{"formula": "FeCoNi", "sg": "P2/m, No. 10", "xc": "MACE-MPA-0 (machine-learned potential)", "frequency of the lowest Γ-point optical mode (negative values denote imaginary frequencies) [1/cm]": 80.49}